compound, space group, case, functional, remark, result
Li₂BF₅, "I4₁/amd, tetragonal", -, evGW0@r²SCAN, -, theoretical bandgap 13.1 eV
LiCu2BiS4, I-42m, -, HSE12, doubtful, theoretical minimum direct band gap 0.663 eV
BFCl2, Cmcm, at 6 GPa, HSE06+D3, -, lattice parameter a 5.379 Å; b 4.917 Å; c-axis lattice parameter 10.09 Å; density ρ 2.507 g cm⁻³; nearest-neighbor distance averaged over all atoms 1.517 Å; shortest B–neighbor distance in the first coordination shell 1.319 Å
VRh3, Pm-3m, -, DFT (PBEsol), -, C44 219.8 GPa; polycrystalline Poisson's ratio ν (Hill average) 0.243; vL (polycrystal) 6.827 km s⁻¹; transverse elastic wave velocity in the polycrystal 3.978 km s⁻¹; elastic Debye temperature θD 555.4 K